Calculated properties

compound, symmetry, system, measured, functional, remark, result
orthorhombic GaS4V, "Cmmm, no. 65", -, -, RPBE, doubtful, mean density of states in a window of roughly ±0.2 eV centred on EF 0.392 states/eV per atom
cubic Pt, "Fm-3m, no. 225", -, "density 21.45 g/cm³ (pure), a = 3.923 Å (cubic, 300 K)", DFT-PBE, -, crystal density 20.80 g/cm3; average nearest-neighbor distance ⟨dNN⟩ 2.803 Å; a-axis lattice constant 3.964 Å; mean Pt-site bond distance (CN = 12) 2.803 Å
tetragonal ClMnO3Sr2, "P4/nmm, no. 129", no spin, -, DFT (LDA), doubtful: it includes the strain energy of another functional's geometry, energy relative to the FM-initialized state 727.5 meV per Mn atom
fcc Cu, -, -, "longitudinal speed of sound 4759 m/s (annealed), transverse speed of sound 2325 m/s (298 K, annealed), Debye temperature 315 K (fcc, mean value)", PET-OMat-S (machine-learned potential), -, polycrystalline longitudinal elastic wave velocity vl 4.848 km s⁻¹; polycrystalline transverse sound velocity 2.337 km s⁻¹; Debye temperature (elastic) 343.7 K
monoclinic Al2AsGa2N3, "Pm, no. 6", +2% uniaxial strain along [100], -, DFT-PBE, -, mean density of states in a window of roughly ±0.2 eV centred on EF 0.068 states/eV per atom
K5Sr2Bi3, I4/mmm, -, -, r2SCAN+rVV10, -, hole effective mass (harmonic mean over directions) 0.424 mₑ
monoclinic Ge2IrNi3Si2, "Pm, no. 6", -, -, revPBE, -, mean density of states in a window of roughly ±0.2 eV centred on EF 0.293 states/eV per atom
SnGe7, R3, "+3.6% biaxial strain in the (0001) plane, other dimensions held", -, SCAN, -, mean density of states in a window of roughly ±0.2 eV centred on EF 0.272 states/eV per atom